DFT results

A Br atom (bonded to Ti; accepting 2 H bonds from N; one of 4 alike) of intact adsorbed TiBr4 on β-Si3N4(0001) with 6.0 NH2 and 6.0 NH per nm² (coverage 0.67 per nm²) was studied in r2SCAN ΔSCF on r2SCAN+rVV10 geometries (remark: not checked against measurements; less sure, as electrons probably drifted into a level that the hole pulls down), where its Br 3d5/2 binding energy shift relative to Br bonded to Ti in gas-phase TiBr4 equals -3.17 eV and its final-state relaxation contribution to the Br 3d5/2 chemical shift from bromine bonded to titanium in the free TiBr4 molecule equals -1.12 eV.
A Br atom (bonded to 3 Ru of the surface) of reacted HBr (split into Br (on Ru) and H (on Ru)) on clean Ru(0001) surface (at a coverage of 0.99/nm²) was studied in RPBE ΔSCF on r2SCAN+rVV10 geometries (remark: not checked against measurements; other products may be lower), where its chemical shift of the bromine 3d5/2 binding energy relative to bromine bonded to hydrogen in HBr vapour, corrected by adding the work function of the adsorbate-free surface equals -3.09 eV.
A Br atom (no bond to the surface; accepting 3 H bonds from O) of reacted HBr (split into Br (with no bond to the surface) and H (on O)) on hydroxylated α-Al2O3(0001) termination with 15.3 μ-OH/nm² (at a coverage of 0.73/nm²) was studied in HSE06 ΔSCF on r2SCAN+rVV10 geometries (remark: not checked against measurements; other products may be lower), where its Br 3d5/2 binding energy shift relative to Br bonded to H in gas-phase HBr equals -5.30 eV.
Within PBEsol ΔSCF on r2SCAN+rVV10 geometries, a Br atom (in BrSi; bonded to Si) of reacted SiBr4 (split into BrSi (on Ru), 2 × Br (on Al and Ru) and Br (on Ru)) on clean (110) surface of RuAl (at a coverage of 1.00/nm²) (remark: not checked against measurements; other products may be lower) is found to have a chemical shift of the bromine 3d5/2 binding energy relative to bromine bonded to silicon in SiBr4 vapour, corrected by adding the work function of the adsorbate-free surface of -2.37 eV.
Within PBEsol ΔSCF on r2SCAN+rVV10 geometries, a Br atom (bonded to Al, and to 2 Cu of the surface) of intact adsorbed AlBr3 on clean Cu(111) surface (at a coverage of 1.14/nm²) (remark: not checked against measurements) is found to have a chemical shift of the bromine 3d5/2 binding energy relative to bromine bonded to aluminum in AlBr3 vapour, corrected by adding the work function of the adsorbate-free surface of -2.51 eV.
Within HSE06 ΔSCF on r2SCAN+rVV10 geometries, a Br atom (in Br2Hf; bonded to Hf) of the adsorbed product of the step O-H* + O-HfBr3* → (O)2HfBr2* + HBr (earlier: HfBr4 binds at O-H and loses Br as HBr) on hydroxylated m-HfO2(-111) with terminal and bridging OH coverages of 2.3 and 2.3 nm⁻² (at a coverage of 0.76/nm²) (remark: not checked against measurements; the product may have lower forms) is found to have a Br 3d5/2 binding energy shift relative to Br bonded to Hf in gas-phase HfBr4 of -2.28 eV.